Calculated properties

magnesium tin zinc oxide Mg₂SnZnO₄ (Cmmm, #65) / r2SCAN+rVV10 (remark: doubtful: it includes the strain energy of another functional's geometry) / heat of formation -2.0 eV atom⁻¹
Ge₂Sb₂Se₅ (Cm, #8) / hybrid DFT (HSE06) / calculated VBM–CBM gap 0.2 eV
iron cobalt boride Fe₃CoB₂ (Fmm2, #42), (110)-oriented surface, d_slab = 3.6 Å / DFT (PBE) / work function 4.2 eV
AgKSiO₃ (C2/c, #15), (001)-oriented surface, d_slab = 10.0 Å / MACE-MPA-0 (machine-learned potential) / surface formation energy -0.3 J/m²